Crystal	Space group	System	Theory	Remark	Result
trigonal N1 O2 Tl1	P3_121, no. 152	(0001)-plane biaxial strain: +1.2%	DFT-PBEsol	-	hole mass (harmonic mean over directions) 1.373 m_e; energy relative to the unstrained cell 0.317 meV/atom; mean in-plane stress, positive in tension 0.511 GPa
monoclinic Cu2 Ge1 Hg1 Se3 Te1	Cm, no. 8	uniaxial ε_[010] = +3.6%, ε⊥ = 0	DFT-r2SCAN	-	density of states within about 0.2 eV of the Fermi level 0.080 states/eV per atom; energy relative to the unstrained cell 8.649 meV/atom; uniaxial stress, positive in tension 3.175 GPa
CrAu2	I4/mmm	+2.4% uniaxial strain along [001]	DFT (LDA)	doubtful	magnetocrystalline anisotropy (positive for an easy axis) -0.049 meV/atom; magnetocrystalline anisotropy per volume (positive for an easy axis) -0.497 MJ/m³
trigonal C3 Ge1 Si3 Sn1	P3m1, no. 156	uniaxial ε_[0001] = -3%, ε⊥ = 0	GFN1-xTB (tight binding)	-	density of states within about 0.4 eV of the Fermi level 0.080 states/eV per atom; energy relative to the unstrained cell 12.68 meV/atom; uniaxial stress, positive in tension -9.872 GPa
tetragonal V1 W8	I4/mmm, no. 139	-	mBEEF	-	density of states within about 0.2 eV of the Fermi level 0.398 states/eV per atom
monoclinic Ag4 Al1 Au4	Cm, no. 8	-	DFT-r2SCAN	-	shortest distance from Ag to its first shell of neighbours 2.782 Å; longest distance from Ag to its first shell of neighbours 2.968 Å
hexagonal ordered NaSe0.5S0.5	P6_3mc, no. 186	ε_biax = +1.6% in the (10-10) plane, all other strains zero	vdW-DF2	-	hole mass (harmonic mean over directions) 0.803 m_e
hexagonal Mn1 P1 Rh1	P-62m, no. 189	-	DFT-PBEsol	-	density of states within about 0.2 eV of the Fermi level 0.444 states/eV per atom; spin polarisation near the Fermi level -57.05 %; shear modulus (Hill average) 80.86 GPa; Young's modulus (Hill average) 214.9 GPa; elastic constant C11 319.1 GPa; elastic constant C12 190.6 GPa